| Compound | System | Method | Remark | Arrhenius activation energy for reaction from the adsorbed state (250 °C) [eV] | log₁₀ of the Arrhenius prefactor for the surface reaction starting from the adsorbed state, in s⁻¹, at 250 °C | log10 of the rate constant from the adsorbed state in s⁻¹ at 250 °C | log10 of the reaction probability at 250 °C |
|---|---|---|---|---|---|---|---|
| amorphous SiO₂ surface bearing 4.1 OH groups per nm² | reaction O-H* + Ta(NMe2)5 → O-Ta(NMe2)4* + HNMe2 (Ta(NMe2)5 = pentakis(dimethylamido)tantalum) at a full inhibitor layer of acetic acid (bound by AcOH + OH* → C2H3O2* + H2O; 3.4 per nm²), in-plane cell area 1.45 nm², pressure of the gas 10 Pa | transition-state theory on r²SCAN+rVV10 | not checked against measurements; one patch of a glass that a learned potential made; the slab has a lower form; with estimated vibrations | 1.43 | 13.1 | -0.7 | -16.7 |